DFT results

## Sr-Y-Bi compound SrYBi (I4/mmm, #139)
r2SCAN+rVV10 results
m(Y): 0.41 μB

## Bi5In2O12 (C2/m)
HSE06 results
magnitude of the largest O magnetic moment within atomic spheres: 0.17 μB

## Pd-Al compound Pd6Al5 (Immm, #71)
r²SCAN results
resistivity × MFP, worst axis: 13.9 ×10⁻¹⁶ Ω m²

## ScAu5Zn6 (Immm)
r²SCAN results
scandium 3d occupation number per atom: 2.2
normalized first moment of the occupied Sc 3d projected density of states about EF: -2.40 eV
gold 5d occupation number per atom: 9.7
normalized first moment of the occupied Au 5d projected density of states about EF: -5.29 eV
zinc 3d occupation number per atom: 10
normalized first moment of the occupied Zn 3d projected density of states about EF: -7.90 eV